Calculated properties

compound  space group  case  functional  remark  substitution energy E_sub [eV]
barium silicide  P6/mmm  point defect Li_Si, substituted fraction x = 1/24  PET-OMat-S (machine-learned potential)  -  -0.60
Sb2Se2Te  R3m  point defect Au_Sb (next to 6 Se), substituted fraction x = 1/14  HSE06  doubtful: it includes the strain energy of another functional's geometry  1.26